Simulation summary

We ran LAK on r2SCAN geometries on an H atom (neighbours Zn at 1.64 Å (which has 3 O), Zn at 1.80 Å (3 O); nearest O at 2.69 and 2.81 Å) at interstitial H (charge -1; as H on metal; nearest metals Zn at 1.6 Å, Zn at 1.8 Å, Zn at 3.3 Å, Ga at 3.4 Å and Ga at 3.7 Å) in a-InGaZnO4 at a low density of 5.24 g/cm³ (remark: such values missed their lab check, which had only other elements; a learned potential made the glass; usually not the lowest form at this charge; the sign means little, as η is near 1) and found that its ²H quadrupolar coupling constant (C_Q) is 0.041 MHz and its quadrupole asymmetry parameter η is 0.91. We ran LAK on r2SCAN geometries on an H atom (neighbours Zn at 1.61 Å (which has 3 O), Zn at 1.92 Å (4 O); nearest O at 2.67 and 2.70 Å) at interstitial H (charge -1; as H on metal; nearest metals Zn at 1.6 Å, Zn at 1.9 Å, In at 2.7 Å, Zn at 2.9 Å and Zn at 2.9 Å) in amorphous InZnO_x (In/Zn = 1/3) (remark: such values missed their lab check, which had only other elements; a learned potential made the glass; usually not the lowest form at this charge; includes a lasting rearrangement of the glass) and found that its ²H quadrupolar coupling constant (C_Q) is 0.052 MHz and its quadrupole asymmetry parameter η is 0.45. When an H atom (of a hydroxyl; nearest O at 0.988 and 1.91 Å; its O has Ga at 1.99 Å (which has 4 O), In at 2.24 Å (6 O), In at 2.25 Å (6 O)) at interstitial H (charge +1; as a hydroxyl; nearest metals In at 2.6 Å, Ga at 2.6 Å, In at 2.7 Å, Ga at 2.7 Å and Ga at 3.0 Å) in In-Ga-Zn oxide (amorphous, 2:2:1 metal atomic ratio) is calculated with r²SCAN (remark: such values missed their lab check, which had only other elements; a learned potential made the glass), the ²H quadrupolar coupling constant (C_Q) is 0.231 MHz and the quadrupole asymmetry parameter η is 0.05. When an H atom (of a hydroxyl; nearest O at 0.985 and 2.14 Å; its O has Ga at 2.01 Å (which has 5 O), Zn at 2.14 Å (4 O), In at 2.33 Å (6 O)) at interstitial H (charge +1; as a hydroxyl; nearest metals Ga at 2.5 Å, Zn at 2.7 Å, In at 2.8 Å, Ga at 3.4 Å and Ga at 3.4 Å) in amorphous In-Ga-Zn oxide (In:Ga:Zn = 1:3:2) is calculated with r²SCAN (remark: such values missed their lab check, which had only other elements; a learned potential made the glass), the ²H quadrupolar coupling constant (C_Q) is 0.242 MHz and the quadrupole asymmetry parameter η is 0.02. We ran HSE06 on r2SCAN geometries on an H atom (neighbours In at 1.86 Å (which has 5 O), In at 1.96 Å (5 O); nearest O at 2.63 and 2.71 Å) at interstitial H (charge -1; as H on metal; nearest metals In at 1.9 Å, In at 2.0 Å, Zn at 3.1 Å, Zn at 3.3 Å and Zn at 3.5 Å) in In-Ga-Zn oxide (amorphous, 2:1:2 metal atomic ratio) (remark: such values missed their lab check, which had only other elements; a learned potential made the glass; usually not the lowest form at this charge; includes a lasting rearrangement of the glass) and found that its ²H quadrupolar coupling constant (C_Q) is 0.069 MHz and its quadrupole asymmetry parameter η is 0.08. When an H atom (neighbours Zn at 1.70 Å (which has 3 O), In at 1.98 Å (4 O); nearest O at 2.54 and 2.55 Å) at an O vacancy holding one H (charge +1; as H on metal; the missing O was bonded to 1 In and 4 Zn; nearest metals Zn at 1.8 Å, Zn at 2.2 Å, In at 2.2 Å, Zn at 2.6 Å and Zn at 2.7 Å) in amorphous InZnO_x (In/Zn = 1/5) is calculated with r²SCAN (remark: such values missed their lab check, which had only other elements; a learned potential made the glass), the ²H quadrupolar coupling constant (C_Q) is 0.059 MHz and the quadrupole asymmetry parameter η is 0.12. We ran r²SCAN on an H atom (of a hydroxyl; nearest O at 0.991 and 1.71 Å; its O has Ga at 2.01 Å (which has 5 O), Ga at 2.11 Å (6 O), In at 2.25 Å (5 O)) at an O vacancy holding two H (charge +2; as one H on metal and a hydroxyl; the missing O was bonded to 3 Ga; nearest metals Ga at 1.8 Å, Ga at 2.4 Å, Ga at 2.8 Å, Ga at 2.9 Å and Ga at 3.1 Å) in In-Ga-Zn oxide (amorphous, 1:4:1 metal atomic ratio) (remark: such values missed their lab check, which had only other elements; a learned potential made the glass) and found that its ²H quadrupolar coupling constant (C_Q) is 0.214 MHz and its quadrupole asymmetry parameter η is 0.05. We ran LAK on r2SCAN geometries on an H atom (neighbours Ga at 1.64 Å (which has 4 O), In at 2.34 Å (2 O); nearest O at 2.60 and 2.64 Å) at an O vacancy holding one H (charge -1; as H on metal; the missing O was bonded to 1 In, 1 Ga and 1 Zn; nearest metals In at 2.2 Å, In at 2.6 Å, Ga at 3.3 Å, Zn at 3.6 Å and Ga at 3.8 Å) in In-Ga-Zn oxide (amorphous, 2:1:1 metal atomic ratio) (remark: such values missed their lab check, which had only other elements; a learned potential made the glass; it may ionize in a larger cell; metals trap two of the electrons, and in HSE06 such forms are almost never as stable as charge +1; includes a lasting rearrangement of the glass) and found that its ²H quadrupolar coupling constant (C_Q) is 0.062 MHz and its quadrupole asymmetry parameter η is 0.13. We ran HSE06 on r2SCAN geometries on an H atom (of a hydroxyl; nearest O at 0.967 and 2.02 Å; its O has In at 2.15 Å (which has 6 O), In at 2.27 Å (5 O)) at interstitial H (charge -1; as a hydroxyl; nearest metals In at 2.5 Å, In at 2.7 Å, In at 2.7 Å, In at 2.7 Å and In at 2.8 Å) in amorphous InGaO_x (In/Ga = 3/1) (remark: such values missed their lab check, which had only other elements; a learned potential made the glass; it may ionize in a larger cell; metals trap two of the electrons, and in HSE06 such forms are almost never as stable as charge +1) and found that its ²H quadrupolar coupling constant (C_Q) is 0.294 MHz and its quadrupole asymmetry parameter η is 0.07. We ran LAK on r2SCAN geometries on an H atom (of a hydroxyl; nearest O at 0.979 and 2.93 Å; its O has In at 2.14 Å (which has 6 O), In at 2.19 Å (6 O)) at interstitial H (charge -1; as a hydroxyl; nearest metals Zn at 2.2 Å, In at 2.4 Å, In at 2.6 Å, In at 2.7 Å and Ga at 3.0 Å) in In-Ga-Zn oxide (amorphous, 3:1:2 metal atomic ratio) (remark: such values missed their lab check, which had only other elements; a learned potential made the glass; metals trap two of the electrons, and in HSE06 such forms are almost never as stable as charge +1) and found that its ²H quadrupolar coupling constant (C_Q) is 0.254 MHz and its quadrupole asymmetry parameter η is 0.08. We ran LAK on r2SCAN geometries on an H atom (of a hydroxyl; nearest O at 0.995 and 1.63 Å; its O has In at 2.08 Å (which has 6 O), In at 2.18 Å (5 O)) at interstitial H (charge -1; as a hydroxyl; nearest metals In at 2.5 Å, Ga at 2.5 Å, In at 2.6 Å, In at 2.6 Å and In at 2.9 Å) in amorphous In-Ga oxide (In:Ga = 2:1) (remark: such values missed their lab check, which had only other elements; a learned potential made the glass; it may ionize in a larger cell; metals trap two of the electrons, and in HSE06 such forms are almost never as stable as charge +1; includes a lasting rearrangement of the glass) and found that its ²H quadrupolar coupling constant (C_Q) is 0.192 MHz and its quadrupole asymmetry parameter η is 0.11. When an H atom (of a hydroxyl; nearest O at 1.003 and 1.71 Å; its O has Zn at 1.94 Å (which has 4 O), Zn at 2.05 Å (4 O), Zn at 2.07 Å (4 O)) at interstitial H (charge +1; as a hydroxyl; nearest metals Zn at 2.4 Å, Zn at 2.4 Å, Zn at 2.6 Å, Zn at 2.8 Å and Zn at 2.8 Å) in amorphous GaZnO_x (Ga/Zn = 1/5) is calculated with HSE06 on r2SCAN geometries (remark: such values missed their lab check, which had only other elements; a learned potential made the glass; includes a lasting rearrangement of the glass), the ²H quadrupolar coupling constant (C_Q) is 0.187 MHz and the quadrupole asymmetry parameter η is 0.06. We ran LAK on r2SCAN geometries on an H atom (neighbours Ga at 1.57 Å (which has 4 O); nearest O at 2.74 and 2.82 Å) at an O vacancy holding one H (charge -1; as H on metal; the missing O was bonded to 1 In and 2 Ga; nearest metals Ga at 1.9 Å, In at 2.0 Å, Ga at 2.4 Å, Ga at 3.4 Å and Ga at 3.6 Å) in amorphous InGaO_x (In/Ga = 1/5) (remark: such values missed their lab check, which had only other elements; a learned potential made the glass; metals trap two of the electrons, and in HSE06 such forms are almost never as stable as charge +1) and found that its ²H quadrupolar coupling constant (C_Q) is 0.075 MHz and its quadrupole asymmetry parameter η is 0.06. We ran HSE06 on r2SCAN geometries on an H atom (neighbours In at 1.80 Å (which has 5 O), In at 1.97 Å (5 O), Zn at 2.13 Å (4 O); nearest O at 2.37 and 2.45 Å) at an O vacancy holding one H (charge +1; as H on metal; the missing O was bonded to 2 In and 1 Zn; nearest metals In at 1.8 Å, Zn at 1.9 Å, In at 2.1 Å, In at 3.3 Å and Zn at 3.4 Å) in In-Ga-Zn oxide (amorphous, 3:1:1 metal atomic ratio) (remark: such values missed their lab check, which had only other elements; a learned potential made the glass; includes a lasting rearrangement of the glass) and found that its ²H quadrupolar coupling constant (C_Q) is 0.054 MHz and its quadrupole asymmetry parameter η is 0.28. When an H atom (neighbours Ga at 1.72 Å (which has 3 O), Zn at 1.77 Å (3 O); nearest O at 2.77 and 2.86 Å) at an O vacancy holding one H (charge +1; as H on metal; the missing O was bonded to 1 Ga and 2 Zn; nearest metals Ga at 1.9 Å, Zn at 2.0 Å, Zn at 2.3 Å, In at 3.0 Å and Ga at 3.4 Å) in In-Ga-Zn oxide (amorphous, 5:1:3 metal atomic ratio) is calculated with r²SCAN (remark: such values missed their lab check, which had only other elements; a learned potential made the glass), the ²H quadrupolar coupling constant (C_Q) is 0.060 MHz and the quadrupole asymmetry parameter η is 0.34. We ran r²SCAN on an H atom (neighbours Ga at 1.65 Å (which has 3 O), In at 1.84 Å (5 O); nearest O at 2.53 and 2.54 Å) at an O vacancy holding one H (charge +1; as H on metal; the missing O was bonded to 1 In and 2 Ga; nearest metals Ga at 1.8 Å, In at 1.9 Å, Ga at 2.2 Å, Ga at 3.6 Å and Ga at 3.7 Å) in amorphous In-Ga-Zn oxide (In:Ga:Zn = 1:2:1) (remark: such values missed their lab check, which had only other elements; a learned potential made the glass; includes a lasting rearrangement of the glass) and found that its ²H quadrupolar coupling constant (C_Q) is 0.089 MHz and its quadrupole asymmetry parameter η is 0.27. When an H atom (of a hydroxyl; nearest O at 0.971 and 2.23 Å; its O has Ga at 1.95 Å (which has 5 O), In at 2.09 Å (6 O), In at 2.49 Å (6 O)) at interstitial H (charge +1; as a hydroxyl; nearest metals Ga at 2.5 Å, Ga at 2.6 Å, In at 2.7 Å, In at 3.0 Å and In at 3.0 Å) in amorphous InGaO_x (In/Ga = 1/1) is calculated with r²SCAN (remark: such values missed their lab check, which had only other elements; a learned potential made the glass), the ²H quadrupolar coupling constant (C_Q) is 0.276 MHz and the quadrupole asymmetry parameter η is 0.06. We ran r²SCAN on an H atom (neighbours Zn at 1.82 Å (which has 4 O), Zn at 1.83 Å (3 O), In at 2.23 Å (5 O); nearest O at 2.44 and 2.50 Å; H at 2.23 Å) at an O vacancy holding two H (charge 0; as two H on metals; the missing O was bonded to 1 In and 3 Zn; nearest metals Zn at 1.9 Å, Zn at 1.9 Å, In at 2.1 Å, Zn at 2.2 Å and In at 3.6 Å) in In-Ga-Zn oxide (amorphous, 5:1:6 metal atomic ratio) (remark: such values missed their lab check, which had only other elements; a learned potential made the glass) and found that its ²H quadrupolar coupling constant (C_Q) is 0.037 MHz and its quadrupole asymmetry parameter η is 0.77. We ran r²SCAN on an H atom (neighbours Ga at 1.60 Å (which has 3 O), Ga at 1.82 Å (4 O), Zn at 2.24 Å (4 O); nearest O at 2.47 and 2.74 Å) at an O vacancy holding one H (charge +1; as H on metal; the missing O was bonded to 2 Ga and 1 Zn; nearest metals Ga at 1.7 Å, Ga at 1.9 Å, Zn at 2.0 Å, In at 3.2 Å and Zn at 3.4 Å) in amorphous In-Ga-Zn oxide (In:Ga:Zn = 1:1:2) (remark: such values missed their lab check, which had only other elements; a learned potential made the glass) and found that its ²H quadrupolar coupling constant (C_Q) is 0.083 MHz and its quadrupole asymmetry parameter η is 0.32. We ran LAK on r2SCAN geometries on an H atom (of a hydroxyl; nearest O at 0.966 and 2.34 Å; its O has Ga at 1.93 Å (which has 5 O), Zn at 1.93 Å (4 O)) at interstitial H (charge -1; as a hydroxyl; nearest metals Zn at 2.4 Å, Ga at 2.4 Å, Zn at 2.6 Å, Ga at 2.9 Å and Zn at 3.2 Å) in In-Ga-Zn oxide (amorphous, 1:3:6 metal atomic ratio) (remark: such values missed their lab check, which had only other elements; a learned potential made the glass; it may ionize in a larger cell; metals trap two of the electrons, and in HSE06 such forms are almost never as stable as charge +1) and found that its ²H quadrupolar coupling constant (C_Q) is 0.296 MHz and its quadrupole asymmetry parameter η is 0.08. We ran LAK on r2SCAN geometries on an H atom (of a hydroxyl; nearest O at 0.970 and 2.53 Å; its O has Ga at 1.97 Å (which has 5 O), Ga at 1.99 Å (6 O)) at interstitial H (charge +1; as a hydroxyl; nearest metals Ga at 2.5 Å, Ga at 2.5 Å, Ga at 2.7 Å, Ga at 3.3 Å and Ga at 3.5 Å) in amorphous InGaO_x (In/Ga = 1/2) (remark: such values missed their lab check, which had only other elements; a learned potential made the glass) and found that its ²H quadrupolar coupling constant (C_Q) is 0.288 MHz and its quadrupole asymmetry parameter η is 0.01. When an H atom (neighbours Ga at 1.56 Å (which has 3 O), Ga at 1.65 Å (4 O); nearest O at 2.21 and 2.24 Å; H at 2.15 Å) at an O vacancy holding two H (charge 0; as two H on metals; the missing O was bonded to 3 Ga; nearest metals Ga at 1.7 Å, Ga at 1.9 Å, Ga at 2.1 Å, Ga at 2.9 Å and Ga at 3.2 Å) in amorphous Ga2O3 is calculated with HSE06 on r2SCAN geometries (remark: such values missed their lab check, which had only other elements; a learned potential made the glass), the ²H quadrupolar coupling constant (C_Q) is 0.108 MHz and the quadrupole asymmetry parameter η is 0.34. We ran r²SCAN on an H atom (neighbours In at 1.85 Å (which has 5 O), In at 2.28 Å (4 O); nearest O at 2.57 and 2.78 Å) at interstitial H (charge -1; as H on metal; nearest metals In at 1.9 Å, In at 2.3 Å, In at 2.9 Å, Ga at 3.1 Å and Ga at 3.4 Å) in amorphous In-Ga-Zn oxide (In:Ga:Zn = 10:1:1) (remark: such values missed their lab check, which had only other elements; a learned potential made the glass; usually not the lowest form at this charge) and found that its ²H quadrupolar coupling constant (C_Q) is 0.036 MHz and its quadrupole asymmetry parameter η is 0.47. We ran LAK on r2SCAN geometries on an H atom (of a hydroxyl; nearest O at 0.979 and 1.93 Å; its O has Ga at 1.86 Å (which has 4 O), Zn at 2.14 Å (5 O)) at interstitial H (charge -1; as a hydroxyl; nearest metals Ga at 2.3 Å, Zn at 2.5 Å, Zn at 2.8 Å, Zn at 2.9 Å and Zn at 3.0 Å) in amorphous GaZnO_x (Ga/Zn = 1/1) (remark: such values missed their lab check, which had only other elements; a learned potential made the glass; metals trap two of the electrons, and in HSE06 such forms are almost never as stable as charge +1; includes a lasting rearrangement of the glass) and found that its ²H quadrupolar coupling constant (C_Q) is 0.251 MHz and its quadrupole asymmetry parameter η is 0.12.